When CaSrZr2O6 (Cmmm) is calculated with PBE0@PBE, the calculated band-gap energy is 5.9 eV.
We ran HSE06 on Al3As2Sb (P3m1) and found that its calculated band-gap energy is 1.3 eV.
We ran AM05 on wurtzite CdS and found that its calculated band-gap energy is 1.2 eV. In experiments on CdS (P63mc), the band gap is 2.4 eV (295 K).
When WMoO6 (P4cc) (+2% biaxial strain in the (110) plane) is calculated with HSE06@PBE, the calculated band-gap energy is 1.6 eV.
We ran RPBE on CdAg₂Li (Fm3̄m) (fixed ScAg₂Cd cell) and found that its calculated band-gap energy is 0.0 eV.
When In2Cu (Fm-3m) is calculated with r2SCAN+D3(BJ), the calculated band-gap energy is 0.0 eV.
We ran HSE06 on Sn₃Sb₄ (P6₃/m) and found that its calculated band-gap energy is 0.0 eV.
We ran LAK on BiRuZr (P6̄2m) (external pressure of 2 GPa) and found that its calculated band-gap energy is 0.0 eV.